According to GGA-PBEsol, a (10-10) slab of Co3AuSn2 (space group P-3m1, no. 164) (7.5 Å thick film) has a surface energy per unit area of 1.43 J/m^2.

At the PET-OMAD-S (machine-learned potential) level, the neutral V_Mg defect in Mg4RhGa (space group I4/mcm, no. 140) (24-atom cell, chemical potentials of the pure elements) shows an E_f of 1.11 eV.

At the vdW-DF-C09 level, MoRuGe4 (space group P21/m) shows a density of states N(E) averaged over approximately E_F ± 0.4 eV of 0.428 states/eV per atom.

According to PET-MAD-S 1.6 (machine-learned potential), La2Ir2Pt2P3 (space group I-4m2, no. 119) has an elastic constant C44 of 45.67 GPa, a Poisson's ratio ν_H in the Hill approximation of 0.316, an isotropic aggregate V_P of 4.267 km s⁻¹, a shear sound speed (polycrystalline) of 2.215 km s⁻¹ and a θ_D from the mean sound velocity of 279.3 K.